Computed values

LDA predicts that a nanosheet of Nb1 S4 V1 (-1% uniaxial strain along a shortest lattice vector) (remark: doubtful) has a workfunction of 6.13 eV.
r2SCAN predicts that a nanosheet of Ga2 Se1 Te2 has a workfunction of 5.31 eV.
PBE+SOC predicts that a nanosheet of Nb1 Te4 W1 has a workfunction of 4.87 eV.
WC predicts that a sheet of HfTe3 (remark: doubtful: the k-mesh, or the interpolation on it, may be too coarse) has a workfunction of 5.19 eV.
r2SCAN gives a nanosheet of Se1 Sn1 Te1 (remark: doubtful) a workfunction of 5.41 eV.
PBEsol gives a nanosheet of Mo1 O6 Se1 (remark: doubtful) a workfunction of 8.59 eV.
PBEsol predicts that a nanosheet of Bi1 Ge1 In1 Te4 (+2.4% uniaxial strain along a shortest lattice vector) (remark: doubtful) has a workfunction of 5.25 eV.
PBEsol predicts that a nanosheet of Te2 Zr1 has a workfunction of 4.93 eV.
PBEsol predicts that a sheet of VSe2 (+1% biaxial strain in its plane) (remark: not the ground state) has a workfunction of 5.06 eV.
PBE predicts that a nanosheet of C3 Ge2 Pb1 (remark: doubtful) has a workfunction of 3.87 eV.
PBE predicts that a nanosheet of S2 Ta1 has a workfunction of 5.92 eV.
r2SCAN gives a nanosheet of Nb1 S4 Ti1 a workfunction of 6.36 eV.
PBEsol predicts that a sheet of CeLaTe6 (+1% biaxial strain in its plane) has a workfunction of 4.82 eV.
PBEsol gives a nanosheet of Hf3 S2 Se2 Te2 a workfunction of 4.93 eV.
HSE06 predicts that a nanosheet of Hf1 Se2 Te2 V1 (remark: doubtful: this k-mesh is coarse for a metal) has a workfunction of 5.79 eV.
HSE06 gives a nanosheet of Mo1 S2 Se2 Sn1 (remark: doubtful) a workfunction of 5.54 eV.
PBEsol predicts that a nanosheet of S4 V1 W1 (-1.5% biaxial strain in its plane) has a workfunction of 5.85 eV.
vdW-DF-cx gives a nanosheet of Mo2 S1 Se2 Te1 (+3% biaxial strain in its plane) a workfunction of 5.28 eV.
PW91 predicts that a sheet of ReSeTe (remark: doubtful) has a workfunction of 3.55 eV.
RPBE gives a nanosheet of S1 Se1 V1 (remark: doubtful) a workfunction of 4.92 eV.
PBE gives a nanosheet of Mo1 S4 Ta1 a workfunction of 5.94 eV.
LDA gives a nanosheet of Cu2 Sb2 Se5 a workfunction of 5.25 eV.
PBE gives a sheet of NiSe a workfunction of 4.57 eV.
PBE predicts that a nanosheet of Fe1 Se1 (remark: doubtful) has a workfunction of 4.40 eV.
PBE predicts that a sheet of NbSe2 has a workfunction of 5.53 eV.
PBE gives a nanosheet of Hf1 Se2 Sn1 Te2 (remark: doubtful) a workfunction of 5.40 eV.
r2SCAN predicts that a nanosheet of Re1 S1 Se1 (remark: doubtful) has a workfunction of 4.22 eV.
revPBE predicts that a nanosheet of S1 Se3 Sn1 V1 has a workfunction of 5.42 eV.
LDA predicts that a nanosheet of S2 Se2 Sn1 Ta1 (remark: doubtful) has a workfunction of 5.45 eV.
PBEsol predicts that a sheet of TaSe2 (-1.5% uniaxial strain along a shortest lattice vector) has a workfunction of 5.41 eV.
PBE predicts that a sheet of NbS2 has a workfunction of 5.34 eV.
r2SCAN predicts that a nanosheet of Se1 Te1 Ti1 (on the lattice of MoSeTe) (remark: doubtful) has a workfunction of 4.81 eV.